Computed values

outward diffusion of O at the Si/Ti-terminated Ti5Si3(0001) surface, 2.1 O atoms/nm², from its most stable site 2.15 to 4.3 Å deep to that up to 2.15 Å deep; r2SCAN+rVV10 + harmonic transition-state theory on rescaled rev-vdW-DF2 geometries and vibrations (remark: not checked against measurements; the slab may have a lower magnetic state); common logarithm of the first-order rate constant (s⁻¹) at 200 °C -17.5; common logarithm of the first-order rate constant (s⁻¹) at 300 °C -12.2; common logarithm of the first-order rate constant (s⁻¹) at 400 °C -8.5